DFT results

compound, space group, system, method, frequency of the lowest Γ-point optical mode (negative values denote imaginary frequencies) [cm⁻¹]
hexagonal NaLiHg, P-6m2, -, RPBE, -34.87
orthorhombic ordered W0.5Mo0.5, Cmmm, -, PBEsol, 144.5
trigonal BaSi2, -, -4.5% biaxial strain in the (0001) plane, revPBE, 131.1
Ruddlesden-Popper Sr2TiO4, -, -0.75% biaxial strain in the (100) plane, r²SCAN, 120.1